Cs3Ag2Cl2Br3 (I4/mmm), -1% uniaxial strain along [110] | DFT (PBEsol) | volume: 35.3 Å³ per atom
RuCuZn (P4/nmm) | DFT (PBEsol) | volume: 12.7 Å³ per atom